DFT results

Calculations on Ge substituting for Mo in gamma-MoC (P-6m2) (1 in 18) with rVV10 (remark: doubtful: it includes the strain energy of another functional's geometry) yield a ΔE<sub>sub</sub> of 5.09 eV. Calculations on an In-for-Ge substitution (4-fold site) in tetragonal GaNi<sub>4</sub>Sc<sub>2</sub>Ge<sub>3</sub> (P-4m2) (1 of 12 replaced) with r2SCAN+SOC yield a ΔE<sub>sub</sub> of 0.97 eV. With OFR2, we obtain for an As-for-Si substitution in orthorhombic Os<sub>2</sub>USi<sub>2</sub> (Fmmm) (1 of 16 replaced) (remark: doubtful: it includes the strain energy of another functional's geometry) a ΔE<sub>sub</sub> of 0.72 eV. Calculations on a Sn-for-Al substitution in tetragonal AlZn<sub>2</sub>CuTe<sub>4</sub> (I-42m) (1 of 5 replaced) with SevenNet-l3i5 (machine-learned potential) yield a ΔE<sub>sub</sub> of 0.95 eV.